With r²SCAN, we obtain for an O atom (bonded to 3 Ga; to 2 Ga without the defect; 3.25 Å from the defect) at interstitial H (charge +1; as a hydroxyl; nearest metals Ga at 2.4 Å, Zn at 2.5 Å, Ga at 3.0 Å, Ga at 3.1 Å and Ga at 3.2 Å) in amorphous Ga-Zn-O with Ga:Zn = 5:1 (remark: not checked against measurements; a learned potential made the glass; without the cell's charged background, about 0.2 eV higher per unit of positive charge; with the core hole its sign may differ) an initial-state O 1s binding-energy shift (relative to its element's mean in the defect-free film) of 0.50 eV and an initial-state O 1s binding-energy shift (relative to the same atom without the defect) of 0.94 eV.
Calculations on a Ga dangling bond (backed by three N) with added CH3 near the interface of Si3N4 on the polar faces of GaN (0.6 Å into the GaN from interface 1, the Ga face, (0001), of GaN against Si3N4) with HSE06 (remark: one site in one model; a metastable level; the glass itself may hold the carrier; a lower structure may be missing; the carrier is trapped on other atoms nearby; its depth differs with its charge; this method missed its lab check) yield a transition level above valence band of GaN (+1/0) of 0.55 eV.
Calculations on the 20 O atoms (those within 4 Å of the defect) at an O vacancy holding two H (charge 0; as two H on metals; the missing O was bonded to 2 In, 1 Ga and 1 Zn; nearest metals In at 2.0 Å, In at 2.2 Å, Ga at 2.3 Å, Zn at 2.8 Å and Ga at 3.3 Å) in amorphous In-Ga-Zn oxide (In:Ga:Zn = 3:1:2) with r²SCAN (remark: not checked against measurements; a learned potential made the glass; includes a lasting rearrangement of the glass) yield a mean initial-state O 1s binding-energy shift (relative to the same atoms without the defect) of 0.07 eV.
Calculations on CH2CH2OH on the (0001) surface of ruthenium precovered with 5.9 CH3 species per nm² (in-plane cell area 1.02 nm²) with rev-vdW-DF2 yield a net Bader charge on the adsorbate of -0.28 e, a work function change on adsorption of -0.01 eV and a highest harmonic wavenumber of the adsorbate of 3508 cm-1.